DFT results

Q: What does r²SCAN give for Y2Au3Al in Fmmm?
A: The unscreened plasma energy of free electrons is 4.58 eV, the least unscreened plasma energy over polarisations is 4.36 eV, the lowest plasmon is 12.55 eV, the plasmonic quality −ε1/ε2 at 633 nm is 0.53, the sunlight absorbed by an opaque piece is 37 % and the daylight through a 10 nm film is 40 %.

Task: estimate the r²SCAN result for Sc<sub>4</sub>HfGa<sub>5</sub> in P4/mmm, tetragonal.
Answer: unscreened plasma energy of free electrons 4.29 eV, least unscreened plasma energy over polarisations 3.29 eV, lowest plasmon 14.58 eV, sunlight absorbed by an opaque piece 45 %, daylight through a 10 nm film 24 % and width of hyperbolic range 0.00 eV

Task: estimate the r²SCAN result for HfRh4In3 in I4/mmm.
Answer: unscreened plasma energy of free electrons 4.14 eV, least unscreened plasma energy over polarisations 3.32 eV, lowest plasmon 13.39 eV, sunlight absorbed by an opaque piece 48 %, daylight through a 10 nm film 23 % and width of hyperbolic range 0.00 eV

Q: What does r²SCAN give for CaCuBN in P4/nmm, tetragonal?
A: The unscreened plasma energy of free electrons is 4.20 eV, the least unscreened plasma energy over polarisations is 2.08 eV, the lowest plasmon is 12.92 eV, the plasmonic quality −ε1/ε2 at 633 nm is 0.33, the sunlight absorbed by an opaque piece is 46 % and the daylight through a 10 nm film is 73 %.

Q: What does r²SCAN give for MnAl (manganese aluminum) in Pmma, orthorhombic?
A: The unscreened plasma energy of free electrons is 2.96 eV, the least unscreened plasma energy over polarisations is 2.76 eV, the lowest plasmon is 17.64 eV, the plasmonic quality −ε1/ε2 at 633 nm is 0.16, the sunlight absorbed by an opaque piece is 42 % and the daylight through a 10 nm film is 25 %.

Q: What does r²SCAN give for NiAs-type VP in P63/mmc?
A: The unscreened plasma energy of free electrons is 2.54 eV, the lowest plasmon is 21.34 eV, the sunlight absorbed by an opaque piece is 47 %, the daylight through a 10 nm film is 28 % and the mean interband ε2 from 800 to 2500 nm is 33.

Q: What does r²SCAN give for BaNi2Zn in Pmma?
A: The unscreened plasma energy of free electrons is 3.37 eV, the least unscreened plasma energy over polarisations is 2.17 eV, the lowest plasmon is 10.22 eV, the plasmonic quality −ε1/ε2 at 633 nm is 0.07, the sunlight absorbed by an opaque piece is 45 % and the daylight through a 10 nm film is 30 %.

Q: What does r²SCAN give for YPt<sub>2</sub>In in P2<sub>1</sub>/m, monoclinic?
A: The unscreened plasma energy of free electrons is 4.57 eV, the least unscreened plasma energy over polarisations is 3.08 eV, the lowest plasmon is 12.53 eV, the plasmonic quality −ε1/ε2 at 633 nm is 0.18, the sunlight absorbed by an opaque piece is 37 % and the daylight through a 10 nm film is 25 %.

Task: estimate the r²SCAN result for Y<sub>5</sub>W<sub>2</sub>C<sub>7</sub> in Cmmm, orthorhombic.
Answer: unscreened plasma energy of free electrons 2.47 eV, least unscreened plasma energy over polarisations 1.41 eV, lowest plasmon 17.83 eV, sunlight absorbed by an opaque piece 56 %, daylight through a 10 nm film 31 % and width of hyperbolic range 0.00 eV

Task: estimate the r²SCAN result for Ti<sub>2</sub>RhPt in P4/mmm, tetragonal.
Answer: unscreened plasma energy of free electrons 4.99 eV, least unscreened plasma energy over polarisations 4.93 eV, lowest plasmon 12.12 eV, plasmonic quality −ε1/ε2 at 633 nm 0.16, sunlight absorbed by an opaque piece 40 % and daylight through a 10 nm film 22 %

Task: estimate the r²SCAN result for TaNi6Cu in P-6m2.
Answer: unscreened plasma energy of free electrons 2.56 eV, lowest plasmon 14.78 eV, plasmonic quality −ε1/ε2 at 633 nm 0.18, sunlight absorbed by an opaque piece 37 %, daylight through a 10 nm film 18 % and width of hyperbolic range 0.00 eV

Task: estimate the r²SCAN result for Ni<sub>6</sub>Al<sub>2</sub>B in Fm-3m, cubic.
Answer: unscreened plasma energy of free electrons 3.52 eV, lowest plasmon 18.31 eV, plasmonic quality −ε1/ε2 at 633 nm 0.60, sunlight absorbed by an opaque piece 39 %, daylight through a 10 nm film 33 % and mean interband ε2 from 800 to 2500 nm 46

Q: What does r²SCAN give for Cu<sub>8</sub>Zn<sub>2</sub>Ga in C2/m, monoclinic?
A: The unscreened plasma energy of free electrons is 8.48 eV, the least unscreened plasma energy over polarisations is 8.09 eV, the lowest plasmon is 12.16 eV, the plasmonic quality −ε1/ε2 at 633 nm is 5.2, the sunlight absorbed by an opaque piece is 18 % and the daylight through a 10 nm film is 52 %.

Task: estimate the r²SCAN result for TiCuSiAs in P4/nmm.
Answer: unscreened plasma energy of free electrons 3.15 eV, least unscreened plasma energy over polarisations 2.11 eV, lowest plasmon 18.90 eV, sunlight absorbed by an opaque piece 47 %, daylight through a 10 nm film 24 % and width of hyperbolic range 0.00 eV

Task: estimate the r²SCAN result for MgTiIrPt in F-43m, cubic.
Answer: unscreened plasma energy of free electrons 4.97 eV, lowest plasmon 16.97 eV, plasmonic quality −ε1/ε2 at 633 nm 0.00, sunlight absorbed by an opaque piece 44 %, daylight through a 10 nm film 29 % and mean interband ε2 from 800 to 2500 nm 32

Task: estimate the r²SCAN result for MgPtGe2 in Cmcm.
Answer: unscreened plasma energy of free electrons 4.63 eV, least unscreened plasma energy over polarisations 4.34 eV, lowest plasmon 17.05 eV, plasmonic quality −ε1/ε2 at 633 nm 0.01, sunlight absorbed by an opaque piece 40 % and daylight through a 10 nm film 21 %

Task: estimate the r²SCAN result for CaAg<sub>2</sub>Sn in Fm-3m, cubic.
Answer: unscreened plasma energy of free electrons 4.84 eV, lowest plasmon 11.60 eV, plasmonic quality −ε1/ε2 at 633 nm 0.01, sunlight absorbed by an opaque piece 38 %, daylight through a 10 nm film 16 % and mean interband ε2 from 800 to 2500 nm 21

Task: estimate the r²SCAN result for Ti<sub>2</sub>Ga<sub>2</sub>Al in P4/m, tetragonal.
Answer: unscreened plasma energy of free electrons 3.58 eV, least unscreened plasma energy over polarisations 3.00 eV, lowest plasmon 16.40 eV, sunlight absorbed by an opaque piece 46 %, daylight through a 10 nm film 24 % and width of hyperbolic range 0.00 eV

Task: estimate the r²SCAN result for TiNbPd<sub>4</sub> in Pmmm, orthorhombic.
Answer: unscreened plasma energy of free electrons 4.74 eV, least unscreened plasma energy over polarisations 3.26 eV, lowest plasmon 10.27 eV, sunlight absorbed by an opaque piece 43 %, daylight through a 10 nm film 21 % and width of hyperbolic range 0.00 eV

Task: estimate the r²SCAN result for TaRhAl2 in P4/mmm.
Answer: unscreened plasma energy of free electrons 4.69 eV, least unscreened plasma energy over polarisations 4.51 eV, lowest plasmon 19.20 eV, sunlight absorbed by an opaque piece 42 %, daylight through a 10 nm film 21 % and width of hyperbolic range 0.00 eV

Q: What does r²SCAN give for SrCaPd<sub>2</sub>Ga<sub>4</sub> in Amm2, orthorhombic?
A: The unscreened plasma energy of free electrons is 4.81 eV, the least unscreened plasma energy over polarisations is 4.15 eV, the lowest plasmon is 12.68 eV, the plasmonic quality −ε1/ε2 at 633 nm is 0.50, the sunlight absorbed by an opaque piece is 37 % and the daylight through a 10 nm film is 36 %.

Q: What does r²SCAN give for ScZrZn4 in F-43m?
A: The unscreened plasma energy of free electrons is 3.98 eV, the lowest plasmon is 13.96 eV, the plasmonic quality −ε1/ε2 at 633 nm is 0.59, the sunlight absorbed by an opaque piece is 39 %, the daylight through a 10 nm film is 35 % and the mean interband ε2 from 800 to 2500 nm is 45.

Q: What does r²SCAN give for Mg<sub>5</sub>Ag<sub>2</sub> in C2/c, monoclinic?
A: The unscreened plasma energy of free electrons is 6.27 eV, the least unscreened plasma energy over polarisations is 5.93 eV, the lowest plasmon is 9.78 eV, the plasmonic quality −ε1/ε2 at 633 nm is 1.5, the sunlight absorbed by an opaque piece is 19 % and the daylight through a 10 nm film is 20 %.

Task: estimate the r²SCAN result for Sr<sub>2</sub>PdSn<sub>6</sub> in Amm2, orthorhombic.
Answer: unscreened plasma energy of free electrons 4.56 eV, least unscreened plasma energy over polarisations 1.76 eV, lowest plasmon 12.38 eV, plasmonic quality −ε1/ε2 at 633 nm 0.15, sunlight absorbed by an opaque piece 38 % and daylight through a 10 nm film 30 %